Computed values

Formula; Symmetry; Case; Theory; Calculated E_gap [eV]
ordered CdSe0.5Te0.5; P3m1, trigonal; -; HSE; 0.70
HfZrSi2O8; I-4m2; -; HSE; 6.48
ZrSnS2Se2; P3m1; -; GW (G₀W₀@PBE); 1.18
CdHgPCl; Pmm2, orthorhombic; -1.2% (010) biaxial strain; HSE06@PBE; 1.56
TaNbCr4; F-43m; +2% biaxial strain in the (001) plane; GGA-PBEsol; 0.00
MoNbSe4; P-6m2, hexagonal; -0.8% (0001) biaxial strain; DFT-LDA; 0.00
PtTe2; -; sheet; LDA (VWN); 0.70
Ge3Hf3N8; P-6, hexagonal; -; WC; 1.47
PbSiC2; P-4m2, tetragonal; -; GW (G₀W₀@LDA); 1.50
InBAsP; Pmn2_1, orthorhombic; -; HSE06@PBE; 0.82
ordered CaZr0.5Ti0.5O3; P4/mmm, tetragonal; -; HSE; 3.94
V2Se8I; I422, tetragonal; -; TPSS; 0.00